Simulation summary

Within r²SCAN, the neutral In vacancy (VIn) (site 1 of 2) in CdIn2S2Se2 (C2) (calculated in a cell of 35 atoms) is found to have a net spin moment of the cell of 1 μB and a largest spin moment on one atom of 0.179 μB. The neutral Sc vacancy (VSc) in YSc2In3N6 (P4/mmm) (calculated in a cell of 48 atoms) was studied in r2SCAN+rVV10 (remark: doubtful: the moment doesn't fit the electron count, so bands are partly filled on this k-mesh), where its net spin moment of the cell equals 2.552 μB and its largest spin moment on one atom equals 0.233 μB. Within GGA-PBEsol, Bi substituting for Sn in HfSnPt2S8 (Cm) (1 in 4) is found to have a net spin moment of the cell of 1 μB and a largest spin moment on one atom of 0.177 μB. Within r²SCAN, a substitutional Zn impurity at the Al site (ZnAl) (site 2 of 3) in InAl5N4As2 (R3) (substitution level 1/10) (remark: doubtful) is found to have a net spin moment of the cell of 0.250 μB and a largest spin moment on one atom of 0.055 μB. A substitutional Ba impurity at the K site (BaK) (9-fold site) in K3Ni2F7 (I4/mmm) (substitution level 1/6) was studied in GGA-PBEsol (remark: not the ground state), where its net spin moment of the cell equals 7 μB and its largest spin moment on one atom equals 1.561 μB. Within r²SCAN, a neutral I-on-Pd antisite in Rb2PdI6 (I4/m) (36-atom cell) (remark: doubtful: the moment doesn't fit the electron count, so bands are partly filled on this k-mesh) is found to have a net spin moment of the cell of 0.505 μB and a largest spin moment on one atom of 0.134 μB. Sn substituting for Bi in SrBiNO5 (P1) (1 in 4) was studied in r2SCAN+D3(BJ)-ATM, where its net spin moment of the cell equals 1 μB and its largest spin moment on one atom equals 0.137 μB. The neutral As vacancy (VAs) (site 3 of 5) in ordered In0.2Ga0.8As (Cm) (calculated in a cell of 30 atoms) was studied in GGA-PBEsol (remark: doubtful), where its net spin moment of the cell equals 0.333 μB and its largest spin moment on one atom equals 0.033 μB. Within PBEsol+SOC, a substitutional Pd impurity at the Mg site (PdMg) in geikielite (MgTiO3) (substitution level 1/8) is found to have a net spin moment of the cell of 1.989 μB, a largest spin moment on one atom of 1.152 μB and a largest orbital moment on one atom, in size of 0.184 μB. Sb substituting for Te (site 3 of 3) in W2Mo2S5Te3 (P3m1) (1 in 9) was studied in LDA (remark: doubtful), where its net spin moment of the cell equals 0.017 μB and its largest spin moment on one atom equals 0.003 μB. A substitutional Re impurity at the Sr site (ReSr) in infinite-layer SrCuO2 (substitution level 1/8) was studied in HSE12 (remark: doubtful), where its net spin moment of the cell equals 3 μB. A substitutional In impurity at the vanadium site (In_V) in Cs2VBr6 (Fm-3m) (substitution level 1/4) was studied in r²SCAN, where its net spin moment of the cell equals 2 μB and its largest spin moment on one atom equals 0.877 μB. A substitutional S impurity at the I site (SI) (site 2 of 2) in EuLaI4 (C2/c) (substitution level 1/16) was studied in HSE, where its net spin moment of the cell equals 27.67 μB and its largest spin moment on one atom equals 6.987 μB. Br substituting for C in Al4CO4 (Cmc21) (1 in 6) was studied in RS-DDH, where its net spin moment of the cell equals 1 μB and its largest spin moment on one atom equals 0.185 μB. A substitutional Sb impurity at the Se site (SbSe) (site 4 of 6) in a sheet of Hf4ZrS4Se6 (with 8.33% antimony) was studied in r²SCAN (remark: doubtful), where its net spin moment of the cell equals 0.333 μB and its largest spin moment on one atom equals 0.101 μB. A substitutional In impurity at the Si site (InSi) in wurtz-kesterite Ag2FeSiS4 (substitution level 1/4) was studied in r²SCAN, where its net spin moment of the cell equals 17 μB and its largest spin moment on one atom equals 3.474 μB.